{"compound": "intermetallic LaScNi10", "space_group": "Pmmm, orthorhombic", "system": "neutral Ni vacancy (V_Ni) (site 1 of 5), 24-atom cell, from the pure elements", "method": "r2SCAN meta-GGA", "formation energy [eV]": 1.72}
{"compound": "tantalum tungsten selenide (TaWSe4)", "space_group": "Pmma, orthorhombic", "system": "neutral W-on-Se antisite (W_Se) (next to 2 Ta and 1 W), 24-atom cell, from the pure elements", "method": "rVV10", "formation energy [eV]": 4.23}